DFT results

Task: estimate the r2SCAN meta-GGA result for Ta₅AlP₂ (I4/mcm).
Answer: ΔE_f -0.68 eV per atom

Task: estimate the r2SCAN+rVV10 result for C₁₄H₁₆ClNO₂ (P2₁).
Answer: N 2p electron count per atom (filled states) 3.4, centroid of the occupied N 2p PDOS (E_VBM = 0) -4.39 eV, Cl 3p electron count per atom (filled states) 5.1 and centroid of the occupied Cl 3p PDOS (E_VBM = 0) -2.76 eV